trigonal PtSe₂(0001)/monoclinic Ni₃Sn₄(100) by r2SCAN+rVV10 → shortest distance across 2.21 Å
hexagonal NbSe₂(0001)/rhombohedral LiRhO₂(0001) by r2SCAN+rVV10 → shortest distance across 2.69 Å, interface dipole 3.13 eV
A15 W(110)/cubic TiPtGe(110) by r2SCAN+rVV10 → shortest distance across 2.49 Å, interface dipole 0.561 eV
hexagonal C(0001)/cubic Ca₃SnO(110) by r2SCAN+rVV10 → shortest distance across 2.60 Å, interface dipole 1.78 eV
face-centered cubic Pt(111)/trigonal SrZn₂As₂(0001) by r2SCAN+rVV10 → shortest distance across 2.45 Å, interface dipole 1.61 eV
P4/mmm TaRu(110) on P42/mnm GeO2(101) by r2SCAN+rVV10 → shortest distance across 2.07 Å
orthorhombic Ag₂GeO₃(010)/trigonal SiO₂(101̄0) by r2SCAN+rVV10 → shortest distance across 1.63 Å, interface dipole -2.29 eV
face-centered cubic Au(111)/skutterudite IrSb₃(110) by r2SCAN+rVV10 → shortest distance across 2.61 Å
Cmcm TiSi2(010) on Fm-3m LiF(100) by r2SCAN+rVV10 → shortest distance across 2.29 Å, interface dipole 1.86 eV
rutile-type RuO₂(100)/orthorhombic AlTaO₄(010) by r2SCAN+rVV10 → shortest distance across 1.81 Å, interface dipole -0.0585 eV
cubic BaMoO₃(111)/hexagonal MoTe₂(0001) by r2SCAN+rVV10 → shortest distance across 2.66 Å, interface dipole -0.270 eV
Pnnm CuSe2(010) on P63mc ZnO(11-20) by r2SCAN+rVV10 → shortest distance across 2.56 Å, interface dipole -0.472 eV
orthorhombic Pd₂B(010)/orthorhombic SrCaSi(100) by r2SCAN+rVV10 → shortest distance across 2.38 Å, interface dipole 2.43 eV
Pm-3m LuMg(110) on Pnma NdGaO3(100) by r2SCAN+rVV10 → shortest distance across 2.08 Å, interface dipole 0.291 eV
tetragonal TiAl(110)/tetragonal CsAgO(110) by r2SCAN+rVV10 → shortest distance across 1.71 Å, interface dipole 2.57 eV
Fm-3m Cu(100) on Pmc21 AlInN2(100) [wurtzite (11-20)] by r2SCAN+rVV10 → shortest distance across 2.00 Å, interface dipole 0.582 eV
orthorhombic CuSe₂(101)/tetragonal GeO₂(100) by r2SCAN+rVV10 → shortest distance across 2.77 Å, interface dipole -0.659 eV
tetragonal ZrH₂(101)/monoclinic HfS₃(001) by r2SCAN+rVV10 → shortest distance across 2.39 Å, interface dipole -1.07 eV
orthorhombic YGe(001)/monoclinic LaTaO₄(100) by r2SCAN+rVV10 → shortest distance across 2.25 Å, interface dipole 0.744 eV
hexagonal TiB₂(0001)/orthorhombic Sb₂S₃(100) by r2SCAN+rVV10 → shortest distance across 2.33 Å, interface dipole -0.537 eV
pyrite-type PdAs₂(110)/orthorhombic KCuO₂(110) by r2SCAN+rVV10 → shortest distance across 2.24 Å, interface dipole 2.11 eV
rhombohedral Zr₃O(0001)/orthorhombic InGaN₂(010) [wurtzite (10-10)] by r2SCAN+rVV10 → shortest distance across 2.04 Å, interface dipole 0.0397 eV
P63/mmc Tl(10-11) on P63mc CdS(10-10) by r2SCAN+rVV10 → shortest distance across 2.88 Å, interface dipole -1.22 eV
I4/mmm TiAl3(001) on P4mm BaTiO3(110) by r2SCAN+rVV10 → shortest distance across 1.83 Å, interface dipole 0.604 eV